Ba₂Cr₂Ti₄O₁₃ (C2/m)
functional: r²SCAN+U
max. atomic-sphere spin moment ms: 2.35 Bohr magnetons

Sc2Co3Rh (P63/mmc)
functional: r2SCAN
net magnetic moment μ: 0.00 μB per atom

HfTi₂C₃ (Immm)
functional: r2SCAN
average Bader volume per Hf atom: 10.6 Å^3
average Bader volume per Ti atom: 8.1 Å^3
average Bader volume per C atom: 13.0 Å^3

Cu₂FeAl (P4/mmm)
functional: r2SCAN
Cu 3d contribution to N(EF) in states per eV per Cu atom: 0.12
Fe 3d contribution to N(EF) in states per eV per Fe atom: 1.24
Al 3p contribution to N(EF) in states per eV per Al atom: 0.20

Fr₂KInSb₂ (Ibam)
functional: r²SCAN+rVV10
Bader partial charge averaged over Fr sites: 0.69 e
Bader partial charge averaged over K sites: 0.72 e
Bader partial charge averaged over In sites: 0.40 e
Bader partial charge averaged over Sb sites: -1.25 e

Sr₂IrO₃ (Immm)
functional: r2SCAN
R at λ = 450 nm: 21 %
R at λ = 550 nm: 42 %
R at λ = 633 nm: 45 %
R at λ = 650 nm: 45 %

C₁₄H₁₀ClN₃S₂ (P2₁)
functional: r²SCAN+rVV10
EFG tensor eigenvalue Vzz for Cl: 34.8 ×10²¹ V/m²
EFG asymmetry (Cl): 0.11
absolute value of the nuclear quadrupole coupling constant of chlorine: 68.7 MHz
highest Cl NQR frequency: 34.4 MHz

NbVNi2 (P4/mmm)
functional: r2SCAN
electronic density of states at the Fermi level N(EF): 0.93 per eV per atom

Fe(N2H4)(PO4) (Pccn)
functional: r2SCAN
number of electrons in occupied 3d states per Fe atom: 5.7
centre of gravity of the occupied Fe 3d states with respect to the top of the valence band: -4.40 eV
number of electrons in occupied 3p states per P atom: 1.0
centre of gravity of the occupied P 3p states with respect to the top of the valence band: -5.66 eV
number of electrons in occupied 2p states per O atom: 5.1
centre of gravity of the occupied O 2p states with respect to the top of the valence band: -3.49 eV

Ra₂BiTaO₆ (C2/m)
functional: r²SCAN + SOC
hole-band spin splitting: 0.00 meV
valence-band linear Rashba/Dresselhaus spin-splitting coefficient: 0.00 eV Å
magnitude of the conduction-band spin splitting: 0.00 meV
conduction-band spin-splitting coefficient α: 0.00 eV Å

Zr5AuBi3 (P63/mcm)
functional: r2SCAN
electronic density of states at the Fermi level N(EF): 0.40 per eV per atom

AmP3O9 (C2221)
functional: r2SCAN
volume: 13.5 Å^3/atom

SrSb₂Se₄ (Cmcm)
functional: r²SCAN+rVV10
energy above the convex hull: 62 meV/atom
cohesive energy of the solid: 3.46 eV/atom
density ρ: 5.52 g/cc
formation energy E_f calculated with spin–orbit coupling (SOC): -0.828 eV/atom

NbFeNi14 (P4/mmm)
functional: r2SCAN
ρλ along the worst axis: 15.9 ×10⁻¹⁶ Ω m²
degree of transport spin polarisation: 44 %

Ba₂N₂Se (C2/c)
functional: r²SCAN+rVV10
EFG tensor eigenvalue Vzz for Ba: -8.94 ×10²¹ V/m²
EFG asymmetry (Ba): 0.37
absolute value of the nuclear quadrupole coupling constant of barium: 51.0 MHz
highest Ba NQR frequency: 26.1 MHz
EFG tensor eigenvalue Vzz for N: -1.49 ×10²¹ V/m²
EFG asymmetry (N): 0.30

C4H4CuN2O4Re (P21/c)
functional: HSE06
computed energy band gap: 2.30 eV